Within r²SCAN, interstitial B at the Σ3 (111)[1-10] symmetric tilt grain boundary in bcc Mo (one B atom per 0.17 nm² of boundary, pulled along its normal at 0 K with the lateral lattice held, 30-site bicrystal 4.5 Å across at its narrowest with boundaries 14 Å apart, strain counted from the clean bicrystal's length) is found to have a distance between the Mo-Mo neighbours that the load stretches most (at 0% strain) of 2.94 Å and a radius of the largest cavity at a strain of 0%, from its centre to the nearest nucleus of 1.8 Å.
The reaction [C5H14NSi]* + Hf(NMe2)4 → NMe2* + [C5H14NSi]Hf(NMe2)3* (Hf(NMe2)4 = tetrakis(dimethylamido)hafnium) at a full inhibitor layer of (dimethylamino)trimethylsilane (bound by SiMe3(NMe2) → SiC5H14N* + ½ H2; 2.0 per nm²), less one molecule per cell, on bare Co(0001) (1.47 nm² cell, gas at 10 Pa) was studied in transition-state theory on rev-vdW-DF2//r²SCAN+rVV10 (remark: not checked against measurements; a structure isn't fully relaxed; from a constrained structure, not a true saddle; with estimated vibrations), where its log10 of the forward rate constant from the adsorbed state (s⁻¹) at 250 °C equals -10.3.
the aqueous cleavage of the Si-O bond of Si(OH)3-OB(OH)3⁻ (a cluster model of borosilicate glass) by F⁻ (3 further explicit waters, etchant at 1 mol/L, associative path) was studied in LC-ωPBE-D3(BJ)/SMD//B3LYP-D4 (remark: this method missed its lab check; continuum solvation is poor at so high a charge), where its activation free energy at 25 °C (largest rise from the reactants or any earlier minimum) equals 91.3 kJ mol⁻¹ and its per-bond log10 TST rate (rate in s⁻¹) for 1 M etchant at T = 25 °C equals -3.2.
non-polar orthorhombic (Pbcn) HfO2 with Gd on 6.25% of the cation sites and Ta on 6.25% of the cation sites (stress-free, one quasi-random Hf28Gd2Ta2O64 cell) was studied in r²SCAN (remark: not checked against measurements), where its shortest axis of the pseudocubic unit cell equals 4.931 Å, its intermediate pseudocubic lattice constant equals 5.230 Å and its long-axis lattice parameter of the pseudocubic cell equals 5.747 Å.
Chlorine at the aluminum position in Mo3Al8 (space group C2/m) (Al(4i), nearest neighbor Al at 2.68 Å, β = 101°) was studied in PBEsol (remark: not checked against measurements), where its relative formation energy of Cl (most stable site = 0) under extreme Al-rich conditions, at which a native defect forms at no energy cost equals 2.31 eV, its relative formation energy of Cl (most stable site = 0) under extreme Mo-rich conditions, at which a native defect forms at no energy cost equals 0.00 eV and its relative formation energy of Cl (most stable site = 0) at chemical potentials midway between the two limits equals 0.63 eV.
Sc-substituted wurtzite AlN (41.7% cation-site substitution) ((0001) film, -2% epitaxial strain, one Al$_{28}$Sc$_{20}$N$_{48}$ SQS supercell, single-domain state) was studied in r²SCAN (remark: not checked against measurements), where its clamped-film piezoelectric coefficient d$_{33}$,f along the film normal equals 7.99 pm/V.
Within r²SCAN+rVV10, single Rh atom on freestanding pristine monolayer GaS (activated state for permeation through the membrane) is found to have an out-of-plane distance from the centre plane of the sheet of 1.51 Å, a Bader charge on the Rh atom of -0.13 e, a Hirshfeld magnetic moment of Rh of 0.50 μB, a total spin moment of the cell of 1 μB, a r$_{min}$(Rh–Ga) of 2.26 Å and a r$_{min}$(Rh–S) of 2.32 Å.
Within harmonic transition-state theory on RPBE//rev-vdW-DF2, I loss from SiI$_{3}$N(C(CH$_{3}$)(NCH(CH$_{3}$)$_{2}$))(CH(CH$_{3}$)$_{2}$)* to give SiI$_{2}$N(C(CH$_{3}$)(NCH(CH$_{3}$)$_{2}$))(CH(CH$_{3}$)$_{2}$)* and I* on Ni-terminated δ-Ni$_{2}$Si(100) (cell with b < a < c) (remark: a lower, chelated state may have been missed; further bonds break past the saddle; the reactant is unbound in this method, so this means little) is found to have a base-10 logarithm of the forward reaction rate constant in s⁻¹ at 200 °C of 11.5, a base-10 logarithm of the forward reaction rate constant in s⁻¹ at 300 °C of 11.7 and a base-10 logarithm of the forward reaction rate constant in s⁻¹ at 400 °C of 11.8.
Within r²SCAN, an O atom (bonded to 3 In and 1 Ga at 1.81 to 2.49 Å) in a-InGaZnO$_{4}$ model prepared by cooling at 3 K/ps (pristine, quenched model 1) (remark: such values missed their lab check; a learned potential made the glass; the sign means little, as η is near 1) is found to have a nuclear quadrupole coupling constant C_Q of ¹⁷O of 3.11 MHz and an asymmetry parameter of the nuclear quadrupole interaction of 0.96.
solid Mo(iPr-guan)(C3H7N)Cl3 (C3H7N has SMILES CC(C)[N-2]) (P-1 molecular crystal, 2 f.u. per primitive unit cell, hypothetical packing using the W analogue as template, disorder reduced to one ordered configuration) was studied in r²SCAN+rVV10//rev-vdW-DF2 (remark: the same calculation in rev-vdW-DF2 missed its lab check on differences between like compounds), where its static sublimation energy without vibrational contributions equals 150.1 kJ mol⁻¹ and its molar enthalpy of sublimation at T = 298 K, taken as the electronic sublimation energy minus 2RT equals 145.2 kJ mol⁻¹.
monoclinic (P21/c) HfO2 with Ti on 6.25% of the cation sites (clamped to the polar phase's (001) plane at +2% biaxial strain, in its own lowest orientation, one quasi-random Hf30Ti2O64 cell) was studied in r²SCAN+rVV10 (remark: not checked against measurements), where its direction-averaged clamped-strain static permittivity equals 18.5, its ε$_{r}$,⊥ (static, clamped), long axis and twofold axis in the film's plane equals 21.5, its mean electronic dielectric constant equals 4.68, its lowest principal static dielectric constant at constant strain equals 15.1, its middle principal static relative permittivity at fixed strain equals 18.7 and its ε$_{max}$^S (static, largest principal value) equals 21.7.
The reaction Cl(g) → Cl(surface) on initially bare Cu(100), after adsorbing 7.9 Cl per nm² (1.01 nm² cell) was studied in RPBE//r²SCAN+rVV10 (remark: r2SCAN+rVV10 missed its lab check), where its integral reaction energy at this coverage, averaged from zero coverage equals -2.83 eV.
Within r²SCAN, oxygen interstitial (O_i) in amorphous In-Zn oxide with In:Zn = 2:1 (charge -1, with O bonded to In at 2.14 Å, In at 2.18 Å, In at 2.19 Å, In at 2.41 Å) (remark: a learned potential made the glass; a lower form of another sort isn't counted) is found to have a net atomic charge of that O from Bader analysis of -1.16 e.
Within r²SCAN+rVV10, single Hf atom on freestanding pristine monolayer GaS (at the minimum-energy position) (remark: a lower state that displaces an atom of the sheet isn't counted) is found to have an out-of-plane distance from the centre plane of the sheet of 1.79 Å, a Bader charge on the Hf atom of 1.69 e, a Hirshfeld magnetic moment of Hf of 0.00 μB, a total spin moment of the cell of 0 μB, a r$_{min}$(Hf–S) of 2.34 Å and a r$_{min}$(Hf–Ga) of 2.49 Å.
Within rev-vdW-DF2, the clean m-HfO$_{2}$(-111) surface with an adsorbed Co_3 cluster (before reaction with the surface) (remark: the same calculation in r2SCAN+rVV10 missed its lab check; the heaped form may be barely stable, or a saddle) is found to have an energy of the heaped or upright form less the flat-lying form of 0.37 eV.
The etch step (*O)2SiF2 + HF(g) → (*O)SiF3 + *OH (HF breaking the Si-O back bond) on hydroxylated low-quartz SiO$_{2}$(0001) with 9.7 geminal Si-OH per nm² (cell area 1.44 nm²) was studied in ωB97M-V//r²SCAN+rVV10 (remark: r2SCAN+rVV10 missed its lab check on barriers; a higher saddle may lie on the way), where its reaction barrier with respect to the adsorbed reactant equals 1.58 eV, its energy of the TS referenced to the separated reactants equals 0.94 eV and its energy barrier for the back reaction equals 1.04 eV.
Within HSE06, Ta$_{2}$Se$_{3}$ (space group P2$_{1}$/m) (geometry optimized at the r²SCAN level, axis convention b < a < c) is found to have a v$_{F}$ (Fermi-surface average) of 3.77 ×10⁵ m/s.
Within transition-state theory with Eckart tunneling on PBE0-D3(BJ)//ωB97X-D3(BJ), the gas-phase reaction Hf(MeCp)2(CH3)2 + SiH3OH → Hf(OSiH3)(MeCp)(CH3)2 + MeCpH (second reactant: a molecular model of a lone silanol, in its smallest model; surface modeled: silica; MeCpH: 1-methylcyclopentadiene) (remark: not checked against measurements; part of the path wasn't followed, so the barrier may be higher) is found to have a log10 of the high-pressure-limit rate constant (cm³ molecule⁻¹ s⁻¹) at 100 °C of -22.6, a log10 of the high-pressure-limit rate constant (cm³ molecule⁻¹ s⁻¹) at 200 °C of -21.1, a log10 of the high-pressure-limit rate constant (cm³ molecule⁻¹ s⁻¹) at 300 °C of -20.1 and a log10 of the high-pressure-limit rate constant (cm³ molecule⁻¹ s⁻¹) at 400 °C of -19.3.
SiH(NMe2)3 adsorbed on bare Ni(111) (coverage 1.20 per nm², reacted: split into SiC6H18N3 (on Ni) and H (on Ni), 1 Si-H bond opened) was studied in vdW-DF2 (remark: the same calculation in r2SCAN+rVV10 missed its lab check; other products may be lower), where its reaction energy for chemisorption from the gas, with reaction at the surface (negative = exothermic) equals -0.98 eV.
Within ωB97X-D3(BJ), the TS of the addition channel leading to MoO(CH$_{3}$O)(OH)Cl$_{2}$ in the gas-phase reaction of MoO$_{2}$Cl$_{2}$ with CH$_{3}$OH (singlet reaction channel) is found to have a breaking hydrogen–oxygen bond distance of 1.26 Å, a Mayer bond order (MBO) of the H–O bond being broken of 0.38, an incipient Mo–O bond distance of 2.09 Å, a BO_Mayer(Mo–O) of the forming bond of 0.59, an incipient H–O bond distance of 1.17 Å and a BO_Mayer(H–O) of the forming bond of 0.53.
layered hexagonal (held flat) GaN with Zn on 2.08% of the cation sites and O on 2.08% of the anion sites (stress-free, one quasi-random Ga47ZnN47O cell) was studied in HSE06 on r²SCAN+rVV10 geometries (remark: not checked against measurements), where its highest occupied level relative to that of the wurtzite phase, aligned at the anions equals 0.46 eV and its conduction-band offset relative to the wurtzite phase, aligned at the anions equals -0.01 eV.
Within B2GP-PLYP-D3(BJ)//ωB97X-D3(BJ), the gas-phase dissociative electron attachment e⁻ + i-Si4H10 → Si(SiH3)3 + H⁻ (remark: not checked against measurements) is found to have a thermodynamic threshold energy at 0 K of 2.97 eV.
the 2-cation-layer CeO$_{2}$(100) slab (fluorite, Fm-3m) in vacuum (clean slab) was studied in r²SCAN+rVV10 (remark: not checked against measurements; it may have no barrier to the lower form; only metastable), where its mean cation–O bond length for 2-coordinate O on the higher-vacuum-level side equals 2.16 Å, its mean Bader charge q$_{B}$ of oxygen with 2 cation neighbours at the face where the vacuum level is higher equals -1.11 e, its mean cation–O bond length for 4-coordinate O on the higher-vacuum-level side equals 2.36 Å and its mean Bader charge q$_{B}$ of oxygen with 4 cation neighbours at the face where the vacuum level is higher equals -1.20 e.
An O atom (neighbours Ga at 1.87 Å (which has 4 O), Ga at 1.97 Å (4 O), Zn at 2.05 Å (6 O), Zn at 2.06 Å (4 O)) in a-In–Ga–Zn–O with cation ratio In:Ga:Zn = 2:1:2 (sample 3, generated by quenching, no defect introduced, smeared by 1 eV, energy axis anchored to the peak position measured for ZnO) was studied in r²SCAN with half a core hole (remark: such values missed their lab check; a learned potential made the glass), where its O K-edge onset energy (σ = 0.25 Mb) equals 533.51 eV, its E$_{centroid}$ (O K-edge XAS, 528–548 eV) equals 539.08 eV, its photon energy of the 1st of 3 absorption maxima at the oxygen K edge equals 535.8 eV, its O K-edge XAS peak position (peak 2 of 3) equals 538.7 eV and its O K-edge photoabsorption peak location (no. 3 of 3) equals 545.8 eV.
SiH2Cl adsorbed on Si/Ti-terminated C54-TiSi2(131) (axes a < b < c) was studied in RPBE//rev-vdW-DF2 (remark: the same calculation in rev-vdW-DF2 missed its lab check), where its ΔE$_{f}$ (vs. SiH$_{4}$(g), HCl(g), H$_{2}$(g)) equals -1.66 eV.
polar orthorhombic (Pca21) ZrO2 with In on 6.25% of the cation sites and Nb on 6.25% of the cation sites (stress-free, one quasi-random Zr28In2Nb2O64 cell, uniform polarization reversal with oxygen crossing the cation planes, through Pbcm) was studied in r²SCAN+rVV10 (remark: this method missed its lab check; real films switch at far lower fields), where its intrinsic coercive field for forward switching, from the steepest slope of the energy path equals 13.4 MV/cm and its intrinsic coercive field from max. dE/dP along the path, backward switching equals 13.2 MV/cm.
NH$_{2}$ on Ru(0001) at an initial Cp coverage of 1.3 nm⁻² (A = 1.59 nm²) was studied in rev-vdW-DF2 (remark: this method missed its lab check on clean surfaces; the clean surface's cell may differ in width), where its ΔΔE_ads vs. clean surface (positive = weaker binding) equals 0.05 eV.
the gas-phase dissociative ionization e⁻ + Ir(iPr-amd)(CO)2 → Ir(CO)2⁺ + iPr-amd + 2 e⁻ (iPr-amd: N,N'-diisopropylacetamidinato) was studied in B2GP-PLYP-D3(BJ)//ωB97X-D3(BJ) (remark: not checked against measurements; a ground state's spin is unsure), where its thermodynamic threshold energy at 0 K equals 13.41 eV.
Within PW6B95-D3(BJ)//ωB97X-D3(BJ), the gas-phase silylation Ga(CH3)3 + SiH2Cl2 → Ga(SiHCl2)(CH3)2 + CH4 (remark: not checked against measurements) is found to have a ΔH$_{rxn}$ at 298 K of -36.0 kJ mol⁻¹.
the gas-phase ion-pair formation e⁻ + TaCl5(NHMe2) → TaCl5⁻ + HNMe2⁺ + e⁻ was studied in ωB97M-V//ωB97X-D3(BJ) (remark: not checked against measurements), where its thermodynamic threshold energy at 0 K equals 6.82 eV.
The reaction [C2H3O2]* + MoCp2H2 → H* + [C2H3O2]MoH(C5H5)2* (MoCp2H2 = bis(cyclopentadienyl)dihydridomolybdenum) at a full inhibitor layer of acetic acid (bound by AcOH + OH* → C2H3O2* + H2O; 5.4 per nm²) on amorphous Al$_{2}$O$_{3}$ film surface with an areal OH density of 7.2/nm² (supercell area of 1.11 nm²) was studied in rev-vdW-DF2//r²SCAN+rVV10 (remark: not checked against measurements; one patch of a glass that a learned potential made; other bonds change too; the reference layer relaxed to a lower form; the slab has a lower form), where its final-state energy with products adsorbed, relative to reactants at infinite separation equals 1.45 eV.
The point defect Si$_{i}$ in β-silicon nitride (total spin moment of 0 μB in the -2 charge state and 1 μB in the -3 charge state) was studied in HISS, where its mass-weighted structural difference ΔQ = (Σ m$_{i}$ ΔR_i²)^½ between charge states -2 and -3 equals 5.84 amu^½ Å and its max. atomic displacement, -2/-3 equals 0.56 Å.